Simulation summary

PBEsol on HSE06 geometries predicts that a pair made of Li substituting for Mg and Na substituting for Mg (Li_Mg–Na_Mg) in MgO (magnesia) (Fm-3m) (0 charge state, total spin 1, close to C2v) (remark: HSE06, which gave the structure, may spread the hole too far) has a total net spin on lithium atoms of 0.00 electrons, a total net spin on magnesium atoms of -0.03 electrons, a total net spin on sodium atoms of 0.00 electrons and a total net spin on oxygen atoms of 2.03 electrons.